Formula; Theory; Work of separation [J/m^2]; W_adh (upper limit 2 × metal surface energy) [J/m^2]; Wetting angle θ [deg]; Interfacial separation [Å]
Pb(111) on MoC(10−10) (tungsten carbide structure); r2SCAN+rVV10; 1.67; 0.93; 0; 2.27